## HgNiYGe₂ in I4̄m2, no. 119, ε_biax = +2.25% in the (001) plane, all other strains zero
PBEsol results
density of states within about 0.2 eV of the Fermi level: 0.273 states/eV per atom
energy relative to the unstrained cell: 11.94 meV/atom
mean in-plane stress, positive in tension: 4.344 GPa

## B1 scandium monosulfide, +3.6% [110] uniaxial strain
PBEsol results
density of states within about 0.2 eV of the Fermi level: 0.505 states/eV per atom
mean Fermi velocity: 7.318 10⁵ m/s
energy relative to the unstrained cell: 8.068 meV/atom
uniaxial stress, positive in tension: 4.139 GPa

## YAu2Al in Fm-3m, on the lattice of ZrAu2Al
r2SCAN results
density of states within about 0.2 eV of the Fermi level: 0.382 states/eV per atom
mean Fermi velocity: 8.340 10⁵ m/s

## TaW2Ru2 in I4/mmm
r2SCAN results
density of states within about 0.2 eV of the Fermi level: 1.009 states/eV per atom
Drude plasma energy (mean over directions): 4.296 eV
Drude plasma energy (in the basal plane): 4.880 eV
Drude plasma energy (along c): 2.781 eV
resistivity times mean free path, ρλ (mean over directions): 9.889 10⁻¹⁶ Ω m²
resistivity times mean free path, ρλ (in the basal plane): 7.875 10⁻¹⁶ Ω m²

## TiSiTa₂C₄ in P2/m, no. 10, in the TiAlTa₂C₄ lattice
vdW-DF2 results
density of states within about 0.2 eV of the Fermi level: 0.395 states/eV per atom

## TiNbGa2 in P4/mmm
r²SCAN+D3(BJ) results
density of states within about 0.2 eV of the Fermi level: 0.439 states/eV per atom
mean Fermi velocity: 5.529 10⁵ m/s

## Pt₂RhSc in P4/mmm, no. 123, -1% [100] uniaxial strain
optB88-vdW results
density of states within about 0.2 eV of the Fermi level: 0.894 states/eV per atom
mean Fermi velocity: 4.058 10⁵ m/s
energy relative to the unstrained cell: 0.958 meV/atom
uniaxial stress, positive in tension: -1.944 GPa

## CaZr2Ag2 in I4/mmm, on the lattice of CaZr2Pt2
HSE06 results
density of states within about 0.2 eV of the Fermi level: 1.109 states/eV per atom

## MnP-type tungsten phosphide, (001) in-plane biaxial strain of +3%
WC results
density of states within about 0.2 eV of the Fermi level: 0.471 states/eV per atom

## CoIr₃ in Pm3̄m, no. 221
rSCAN results
remark: doubtful: a missing or small moment may come from starting with too little spin, or none
density of states within about 0.2 eV of the Fermi level: 1.377 states/eV per atom
mean Fermi velocity: 3.934 10⁵ m/s

## Nb2GaSb3 in P-4m2
HSE06 results
density of states within about 0.2 eV of the Fermi level: 0.214 states/eV per atom
shear modulus (Hill average): 90.97 GPa
Young's modulus (Hill average): 221.2 GPa
elastic constant C11: 226.6 GPa
elastic constant C12: 84.79 GPa
elastic constant C13: 61.39 GPa

## ZnV₄C₂S in P6̄m2, no. 187
HSE06 results
density of states within about 0.2 eV of the Fermi level: 0.494 states/eV per atom